| crystal | symmetry | case | method | computed VBM–CBM gap [eV] |
|---|---|---|---|---|
| RbAgS<sub>3</sub> | C2/c | - | HSE06 | 2.35 |
| Ti<sub>3</sub>MoRu<sub>2</sub>(110) surface | P4/mmm | 8.7 Å thick layer | BLYP | 0.00 |